DFT results

1. clean Ir(111), surface Ir atom (bonded to 9 Ir, and to N of the adsorbate; 0.2 Å above the adsorbate-free surface's top heavy atom) beside intact adsorbed N2, at a coverage of 0.98/nm²: RPBE ΔSCF on r²SCAN+rVV10 geometries Ir 4f7/2 core-level binding energy relative to EF (calibrated against one experimental peak) 60.93 eV, Ir 4f7/2 binding energy shift relative to the substrate peak 0.12 eV